Calculated properties

Within MS-B86bl, monoclinic TaW2ReP4 in C2 (remark: doubtful: it includes the strain energy of another functional's geometry) is found to have a formation enthalpy of -0.40 eV/atom. Within PBEsol, tetragonal CaHN in I4mm is found to have an ε(0) of 15.3.